We ran r2SCAN+rVV10 on a two-dimensional structure of SnZrTe₄ (Cmc2₁) (1 layer thick) and found that its VBM depth below vacuum is 4.89 eV.
When the ScKSe₂ (112̄0) surface (R3̄m) (5.9 Å thick film) is calculated with DFT-LDA, the VBM depth below vacuum is 4.53 eV.
When a two-dimensional structure of SnMgO₂ (Pmm2) (2-layer stack) is calculated with r2SCAN+rVV10 (remark: doubtful), the VBM depth below vacuum is 3.90 eV.
We ran vdW-DF3-opt2 on the LiGeBiTe₃ (112̄0) surface (P3m1) (8.5 Å thick film) and found that its VBM depth below vacuum is 4.81 eV.
We ran HSE12s on the Cs₅HF₄ (110) surface (I4/m) (6.7 Å thick film) and found that its VBM depth below vacuum is 3.80 eV.
When a two-dimensional structure of MoMgF₆ (C2/m) (1 layer thick) is calculated with r2SCAN+D3(BJ), the VBM depth below vacuum is 6.58 eV.
We ran r2SCAN+D4 on the ordered Ga₀.₇₅Al₀.₂₅N (112̄0) surface (R3m) (4.7 Å thick film) and found that its VBM depth below vacuum is 5.62 eV.
We ran TPSS on the ordered MgS₀.₅Te₀.₅ (110) surface (I4̄2d) (10.7 Å thick film) and found that its VBM depth below vacuum is 5.82 eV.
We ran HSEsol on the thallium(III) fluoride (010) surface (Pnma) (10.6 Å thick film) and found that its VBM depth below vacuum is 11.12 eV.
When the ordered Mg₀.₄Zn₀.₆S (100) surface (I4̄m2) (7.7 Å thick film) is calculated with HISS, the VBM depth below vacuum is 7.35 eV.
When a thin film exposing the (101) face of calcium chloride (approx. thickness 14 Å, F instead of the outermost Cl) is calculated with HISS, the VBM depth below vacuum is 7.32 eV.
When the ordered K₂Mg₀.₅Cd₀.₅Sn (112̄0) surface (P6̄m2) (10.4 Å thick film) is calculated with r2SCAN+rVV10, the VBM depth below vacuum is 2.88 eV.
When a two-dimensional structure of titanium disulfide (C2/m) (4-layer stack) is calculated with r2SCAN meta-GGA, the VBM depth below vacuum is 6.04 eV.
We ran PBEsol+D4 on a thin film exposing the (001) face of CdCa₂O₃ (thickness ≈ 10 Å, indexed as {110} in the underlying cubic cell, Mg substituted for the outermost Ca) and found that its VBM depth below vacuum is 4.52 eV.
We ran SOGGA on a two-dimensional structure of Ge₆SnSe₈ (R3̄) (2-layer stack) and found that its VBM depth below vacuum is 5.28 eV.
When the (100) surface of CsTiSeS2 (P-1) (5.4 Å film) is calculated with GAM, the VBM depth below vacuum is 4.73 eV.
When the SnPbCa₂O₆ (010) surface (P2₁/c) (5.8 Å thick film) is calculated with r2SCAN meta-GGA, the VBM depth below vacuum is 5.97 eV.
When the AlBN₂ (112̄0) surface (R3m) (7.1 Å thick film) is calculated with DFT (PBEsol), the VBM depth below vacuum is 4.86 eV.
When the (100) surface of AlAsO4 (Cmmm) (6.0 Å film) is calculated with HSE12, the VBM depth below vacuum is 9.38 eV.
We ran HSE06 hybrid DFT on Sb substituting for Pt (next to 6 S) in a sheet of Pt3SeS5 (1 in 9) (remark: doubtful) and found that its VBM depth below vacuum is 4.91 eV.
When the MnScCsBr₆ (112̄0) surface (P312) (6.8 Å thick film) is calculated with r2SCAN meta-GGA, the VBM depth below vacuum is 6.72 eV.
When the ZnLiKTe₂ (100) surface (I4̄m2) (13.0 Å thick film) is calculated with HSEsol, the VBM depth below vacuum is 4.82 eV.
We ran HSE06 hybrid DFT on the ScY₂N₃ (112̄0) surface (P3̄m1) (8.4 Å thick film) and found that its VBM depth below vacuum is 3.16 eV.
When a thin film exposing the (110) face of Na₂KSb (approx. thickness 8 Å, Li instead of the outermost Na) is calculated with DFT-LDA, the VBM depth below vacuum is 3.59 eV.